Calculated properties

Al(CH3)ClI adsorbed on θ-CuAl2(001) with Al termination by rev-vdW-DF2 -> shortest Al(adsorbate)–Al(surface) bond length 2.57 Å, shortest Cl–Al bond length between adsorbate and surface 2.40 Å, shortest I–Al bond length between adsorbate and surface 2.81 Å, aluminum–carbon bond length in the adsorbate 1.96 Å, carbon–hydrogen bond length in the adsorbate 1.10 Å, aluminum–chlorine bond length in the adsorbate 2.34 Å
bond cleavage in (CH3)3CNH2* yielding CH3C(CH2)(CH3)NH2* and H* on the (0001) facet of Ru after preadsorption of 1.9 C5H4Et per nm², periodic surface cell of 1.59 square nanometres by harmonic transition-state theory on RPBE//rev-vdW-DF2 (remark: may be too fast, as any rise to the separated fragments isn't counted; the reactant is unbound in this method, so this means little) -> log10 of the forward rate constant in s⁻¹ at 200 °C 3.8, log10 of the forward rate constant in s⁻¹ at 300 °C 5.3, log10 of the forward rate constant in s⁻¹ at 400 °C 6.4
amorphous indium gallium zinc oxide with an atomic ratio of In:Ga:Zn = 4:1:1, O atom (bonded to 2 In, 1 Ga and 1 Zn; 3.49 Å from the defect) at an O vacancy (charge +2; the missing O was bonded to 3 In and 1 Zn; nearest metals In at 2.3 Å, In at 2.4 Å, In at 2.4 Å, Zn at 2.7 Å and Ga at 3.6 Å) by HSE06 on r2SCAN geometries (remark: such values missed their lab check; a learned potential made the glass; includes a lasting rearrangement of the glass) -> ¹⁷O C_Q -1.43 MHz
unsupported (111) nanosheet of 5 cation layers taken from the cubic P-43m polymorph of HfO2, at -6% biaxial strain, bare, held to its symmetry by r2SCAN+rVV10 (remark: the same calculation in HSE06 missed its lab check; keeps its phase only while its symmetry is held; the k-mesh can miss a band edge) -> bulk-based ionization potential (IP) of the positive polar face 7.62 eV, bulk-referenced IP on the negative side of the polarization 7.94 eV
amorphous SiO2 with 4.1 OH per nm², etch step (*O)3SiF + FNO(g) → (*O)2SiF2 + *ONO (FNO breaking the Si-O back bond), at the Si that starts bonded to F at 1.58, O at 1.60, O at 1.61 and O at 1.63 Å, whose 1.60 Å bond breaks, 1.45 nm² cell by r2SCAN+rVV10 (remark: one patch of a glass that a learned potential made; one site of one small amorphous model; the reference surface relaxed to a lower form; the surface is metastable, as it has a lower form; charges from the smooth valence density) -> net Bader charge on the atoms originating from the gas, with the products adsorbed -0.50 e
single F-for-O substitution in a low-density model of amorphous InGaZnO4 at 5.24 g/cm³, O site with bonds to Ga (1.82, 1.89 Å) and Zn (2.03 Å) before defect formation, εF at the CBM, μ = ½E(F2) and ½E(O2) by HSE06 (remark: a learned potential made the glass; not checked against measurements; one site in one model) -> formation energy at charge +1 -0.67 eV
Y-substituted perovskite CaTiO3 (1 Y_Ti + 1 H_i per 8 f.u.), most favorable arrangement found, cell and ions relaxed, space group P1, referred to pseudo-cubic axes a ≤ b ≤ c by PBEsol (remark: the same calculation in r2SCAN+rVV10 missed its lab check; the cell is polar, so this may be a frozen ferroelectric's response) -> ω_soft (E ∥ a) 75 cm-1, soft-mode frequency (E ∥ b) 75 cm-1, soft-mode frequency along the c axis 242 cm-1, soft-mode dielectric strength normalised to the sum over all polar phonons (E ∥ a) 0.15, ratio of the soft-mode dielectric strength to the ionic permittivity along b 0.21, ratio of the soft-mode dielectric strength to the ionic permittivity along c 0.07
W(110) (clean surface), reaction MoCl5 → MoCl4* + Cl* at a full inhibitor layer of 1,2-ethanedithiol (bound by ethanedithiol → C2H4* + 2 S* + H2; 2.0 per nm²), 1.48 nm² supercell, gas pressure 10 Pa by transition-state theory on r2SCAN+rVV10 (remark: not checked against measurements; from a constrained structure, not a true saddle; the inhibitors move aside, over an unknown barrier; with estimated vibrations) -> log10 of the net turnover frequency in s⁻¹ at 250 °C, neglecting competing reactions 4.1, log10 of the net turnover frequency in s⁻¹ at 400 °C, neglecting competing reactions 4.1, log10 of the net turnover frequency in s⁻¹ at 550 °C, neglecting competing reactions 3.8
O vacancy in a stack of monoclinic HfO2(001) sandwiched between TaN(001) electrodes, mixed Hf/Ta site (2 Hf, 1 Ta), 2.0 Å from the electrode's outermost plane at interface 1, 7.5×10¹³ cm⁻² by PBEsol (remark: one site in one model; the defect moves or rebonds away from this site) -> change in the electrode's Bader electron count caused by the defect 1.20
one F atom replacing one O atom in amorphous In-Ga-Zn oxide (In:Ga:Zn atomic ratio 1:1:4), on a fourfold-coordinated O site with Zn neighbors at 1.99, 2.03, 2.04 and 2.09 Å in the defect-free host by HISS (remark: a learned potential made the glass; not checked against measurements; one site in one model) -> (+1/-1) level's depth below the conduction band minimum -0.55 eV
amorphous indium gallium zinc oxide with an atomic ratio of In:Ga:Zn = 5:1:6, Zn atom (bonded to 4 O; 3.29 Å from the defect) at interstitial H (charge +1; as a hydroxyl; nearest metals Zn at 2.5 Å, Zn at 2.6 Å, In at 2.7 Å, In at 3.0 Å and Zn at 3.3 Å) by r2SCAN (remark: such values missed their lab check; a learned potential made the glass; the sign means little, as η is near 1) -> ⁶⁷Zn quadrupolar coupling constant C_Q -26.4 MHz, EFG asymmetry parameter η 0.91
Mo(PhEt)2 adsorbed on Mo(110) precovered with 4.6 CN per nm², 1.75 nm² cell, PhEt: ethylbenzene by rev-vdW-DF2 -> net atoms-in-molecules (AIM) charge of the adsorbate -0.22 e, Δφ on adsorption -1.26 eV, upper end of the adsorbate's harmonic vibrational spectrum 3098 cm-1
MoP (P-6m2), free-standing 0.59 nm diameter [0001] nanowire, 6 atoms per repeat, as Mo3P3 by r2SCAN -> DOS at EF 0.0843 states/(eV atom)
gas-phase dissociative ionization e⁻ + WMe5 → WMe4⁺ + CH3 + 2 e⁻ by ωB97M-V//ωB97X-D3(BJ) (remark: not checked against measurements) -> thermodynamic energy threshold E_thr at 0 K 8.30 eV
an isolated pair of neutral He and In atoms, lowest electronic state found, relative to the separate atoms by scalar-relativistic PBE0 (remark: not checked against measurements) -> interaction energy at a separation of 1.3 Å 6.789 eV, interaction energy at a separation of 1.4 Å 4.673 eV, interaction energy at a separation of 1.5 Å 3.267 eV, interaction energy at a separation of 1.6 Å 2.315 eV, interaction energy at a separation of 1.8 Å 1.198 eV, interaction energy at a separation of 2 Å 0.631 eV
clean Si(111)-2×2 with adatoms, band of the scissor of BH2 bonded to Si (one mode per cell) at the reacting site after the step BH3(g) → BH2* + H* (at an adatom and the nearest rest atom (bare Si and bare Si)), slab model with a cell area of 1.5 nm² by PBEsol (remark: the product may have lower forms) -> harmonic vibrational frequency 1032 cm-1
gas-phase reaction TeH(OH) → Te + H2O by transition-state theory on CCSD(T)//PBE0-D3(BJ) (remark: not checked against measurements; the products need a change of spin) -> log10(k∞/s⁻¹) at 200 °C -5.5, log10(k∞/s⁻¹) at 300 °C -2.2, log10(k∞/s⁻¹) at 400 °C 0.0
an isolated pair of neutral Zn and Os atoms, lowest electronic state found, relative to the separate atoms by scalar-relativistic r2SCAN (remark: not checked against measurements; lacks spin-orbit coupling, which matters here) -> interaction energy at a separation of 1.6 Å 10.43 eV, interaction energy at a separation of 1.8 Å 3.503 eV, interaction energy at a separation of 2 Å 0.414 eV, interaction energy at a separation of 2.2 Å -0.710 eV, interaction energy at a separation of 2.4 Å -0.944 eV
reaction CHCHC* → CHC* + CH* on Si/Ti-terminated C54-TiSi2(131) (axes a < b < c) by rev-vdW-DF2 -> length of the breaking C-C bond at the TS 2.15 Å, rigid-slab imaginary frequency at the first-order saddle point, given as a positive number 274 cm-1, net adsorbate charge at the transition state from Bader analysis -2.81 e, ΔZPE‡ (forward) -0.09 eV
the transition state of the gas-phase reaction HfCpCl3 + HOSiH2OSiH2OH → Hf(OSiH2OSiH2OH)Cl3 + CpH, singlet path; second reactant: a molecular model of a pair of neighbouring silanols; surface modeled: silica by ωB97X-D3(BJ) (remark: another of the model's groups binds in the highest saddle, which may lie too low) -> abs(ν_imag) 1238 cm-1, internuclear distance R(Hf–O) of the additional bond between the two reactant fragments 2.35 Å, Mayer bond order of the additional Hf–O bond between the two reactants 0.34, net charge of the first reactant fragment from Hirshfeld population analysis -0.13 e
hydrogenated amorphous silicon carbonitride (SiCN:H) with 21% H (modelled as Si46N32C26H28), one NH3 molecule by PBE0-D3(BJ) on r2SCAN+rVV10 geometries (remark: not checked against measurements; the glass is a bond-switching model; for the intact gas, which may also react with the glass; in some cells one of the path's saddles is unconfirmed, so the barrier may be too low, or a lower path may be missing, or counted from a lower form of the glass) -> activation energy for permeation, from the gas phase to the top of the easiest path through the glass (median of 5 cells) 1.71 eV, median diffusion barrier over 5 cells (highest point on the lowest-barrier path through the glass, relative to the lowest-energy site) 2.28 eV
bare (100) face of TiN, reaction Mo(PhEt)2 → C16H19Mo* + H* (by C-H scission, on the surface's metal atoms; Mo(PhEt)2 = bis(ethylbenzene)molybdenum), 1.16 nm² periodic slab model by rev-vdW-DF2//r2SCAN+rVV10 (remark: not checked against measurements; a structure isn't fully relaxed) -> reaction energy to the adsorbed products, relative to the separated reactants 0.09 eV
phosphosilicate glass (PSG) with P:Si = 1:8 (Si32P4O74 model), one CO molecule, bottleneck of one cell, ring = 9 Si + 1 P + 10 O, d(bottleneck center–nearest atom) = 2.13 Å in the unperturbed host, guest–host d_min = 2.47 Å for C···O by r2SCAN+rVV10 (remark: the glass is a bond-switching model) -> hop length 6.6 Å, maximum net host-atom displacement Δr_max for the jump 0.2 Å, single-hop migration barrier from the shallower site (coarser settings) 0.62 eV, hopping barrier for that one jump from its deeper minimum, using coarser settings 0.97 eV
[AgCl3(H2O)]²⁻ in aqueous solution, singlet tetrahedral complex by B3LYP-D4/C-PCM with 12 explicit outer waters -> average Ag–Cl bond length 2.642 Å, average silver–water bond length 2.569 Å, hydrogen-bond number NHB (donor: solute, acceptor: outer waters) 1, number of H-bonds accepted from outer-shell waters 8